DFT results

## BaPbRhGe2 (Fmm2)
PBEsol results
bulk elastic modulus: 79 GPa

## Ti3CAs (Cmcm)
PET-MAD-S 1.6 (machine-learned potential) results
bulk elastic modulus: 145 GPa

## BaAgCrTe3 (#11)
PBEsol results
bulk elastic modulus: 41 GPa

## ordered Al0.5Ga0.5Sb0.5As0.5 (#65)
PET-OMAD-S (machine-learned potential) results
bulk elastic modulus: 51 GPa

## TaIrAl (P-62m)
PET-MAD-S 1.6 (machine-learned potential) results
bulk elastic modulus: 196 GPa

## Na10AsPO8Te2 (#115)
PBEsol results
bulk elastic modulus: 33 GPa

## Rh3GeBi2 (Cmc21)
MACE-MPA-0 (machine-learned potential) results
bulk elastic modulus: 103 GPa

## FeCoPd2AsP (#24)
MACE-MPA-0 (machine-learned potential) results
bulk elastic modulus: 176 GPa

## InAl3As3P (Pm)
r2SCAN results
bulk elastic modulus: 75 GPa

## Cr4Al (#87)
PBEsol results
bulk elastic modulus: 236 GPa

## MnFe2Ni3 (#129)
MEAM (force field) results
bulk elastic modulus: 175 GPa

## ordered Ba0.5Sr0.25Ca0.25O (#123)
rigid-ion Morse (force field) results
bulk elastic modulus: 67 GPa

## KCl (muriate of potash)
PET-OMAD-S (machine-learned potential) results
bulk elastic modulus: 18 GPa
experimental value: bulk modulus = 17.4 GPa (ultrasonic)

## CaIr4Zn8 (#139)
HSE06 results
bulk elastic modulus: 129 GPa

## ordered Ta0.125Nb0.875P (#35)
MACE-MPA-0 (machine-learned potential) results
bulk elastic modulus: 207 GPa

## Li3PTe2Se2 (Pc)
PBEsol results
bulk elastic modulus: 23 GPa

## SrPd2AsP3 (#44)
PBEsol results
bulk elastic modulus: 97 GPa

## CsHSe (#160)
PBEsol results
bulk elastic modulus: 10 GPa

## PdNi3GeSi (P3m1)
PBEsol results
bulk elastic modulus: 202 GPa

## La3RhNi2Sn3 (P-62m)
PBEsol results
bulk elastic modulus: 96 GPa

## CaAl2Te4 (I422)
PBEsol results
bulk elastic modulus: 31 GPa

## LaNiCuGa (#160)
PET-OMat-S (machine-learned potential) results
bulk elastic modulus: 76 GPa

## V2IrRh5 (Amm2)
r2SCAN results
bulk elastic modulus: 290 GPa

## SrFeO2Cl (#12)
PBEsol results
remark: not the ground state
bulk elastic modulus: 61 GPa

## Cs3Rb2CuSb2 (R-3m)
BLYP results
bulk elastic modulus: 12 GPa

## Mg9InGa2 (#123)
HSE06 results
bulk elastic modulus: 43 GPa

## Ni4Cu (#12)
PET-OMat-S (machine-learned potential) results
bulk elastic modulus: 194 GPa

## HfUN2 (P4/mmm)
LDA results
bulk elastic modulus: 281 GPa

## ordered TaW0.5Mo2.5N4 (#156)
PET-MAD-S 1.6 (machine-learned potential) results
bulk elastic modulus: 268 GPa

## Mg3Pb4Se7 (#12)
PET-OMAD-S (machine-learned potential) results
bulk elastic modulus: 49 GPa

## NiCu2Si (I-4m2)
PBEsol results
bulk elastic modulus: 194 GPa

## FeBiO4 (I41md)
SevenNet-0 (machine-learned potential) results
bulk elastic modulus: 128 GPa